Calculated properties

Within rev-vdW-DF2, the reaction MoO2I2(g) + H2O(g) → Mo(s) + 3/2 O2(g) + 2 HI(g) (remark: this method missed its lab check, putting depositions too far uphill) is found to have an electronic energy change of the reaction, ΔE of 7.85 eV, a reaction Gibbs energy at 200 °C with all gaseous species at partial pressures of 1 bar of 6.70 eV, a reaction Gibbs energy at 300 °C with all gaseous species at partial pressures of 1 bar of 6.52 eV and a reaction Gibbs energy at 400 °C with all gaseous species at partial pressures of 1 bar of 6.33 eV.

Within RPBE//rev-vdW-DF2, the reaction Ru(tmm)(CO)3(g) + 5/2 HCHO(g) → Ru(s) + 2 C2H4(g) + 11/2 CO(g) + 3/2 H2(g) (tmm: trimethylenemethane) (remark: this method missed its lab check, putting depositions too far uphill) is found to have an electronic energy change of the reaction, ΔE of 3.08 eV, a reaction Gibbs energy at 200 °C with all gaseous species at partial pressures of 1 bar of -1.22 eV, a reaction Gibbs energy at 300 °C with all gaseous species at partial pressures of 1 bar of -2.01 eV and a reaction Gibbs energy at 400 °C with all gaseous species at partial pressures of 1 bar of -2.79 eV.

Within r²SCAN+rVV10//rev-vdW-DF2, the reaction 3/2 Zn(C2H5)2(g) + 1/2 [RhCl3]2(g) → Rh(s) + 3/2 ZnCl2(g) + 3/2 C2H4(g) + 3/2 C2H6(g) (remark: this method missed its lab check, putting depositions too far uphill) is found to have an electronic energy change of the reaction, ΔE of -3.92 eV, a reaction Gibbs energy at 200 °C with all gaseous species at partial pressures of 1 bar of -5.42 eV, a reaction Gibbs energy at 300 °C with all gaseous species at partial pressures of 1 bar of -5.71 eV and a reaction Gibbs energy at 400 °C with all gaseous species at partial pressures of 1 bar of -5.99 eV.